First-principles data

At the r2SCAN+rVV10 level, a zero-bias MIM junction of FE HfO$_{2}$(001) (Pca2_1) with Rh(110) on both sides (8 cation planes thick, fcc Rh strained to fit the film, abrupt single-domain model, polarization counted from cubic fluorite, polarized from bottom to top, with one O moved from the film's outermost layer into the electrode at the top interface, one per 79 Å², neutral cell) (remark: not checked against measurements) shows a distance from the emptied site to the nearest Rh (after relaxation) of 2.41 Å, a distance from the emptied site to the nearest O (after relaxation) of 1.95 Å, a distance from the emptied site to the nearest Hf (after relaxation) of 1.70 Å and a distance from the moved O to the nearest Rh (after relaxation) of 1.94 Å.
According to r2SCAN+rVV10, a w-AlN(0001) parallel-plate capacitor (RhAl(110) plates, shorted, V = 0) (8 cation planes thick, CsCl-type RhAl strained to fit the film, abrupt single-domain model, polarized from bottom to top, with one N vacancy in the outermost layer at the bottom interface, one per 83 Å², neutral cell) (remark: not checked against measurements; the electrode is strained by up to 6.4%; an electrode reconstructed) has a distance from the emptied site to the nearest Rh (after relaxation) of 1.56 Å, a distance from the emptied site to the nearest N (after relaxation) of 2.89 Å and a distance from the emptied site to the nearest Al (after relaxation) of 1.70 Å.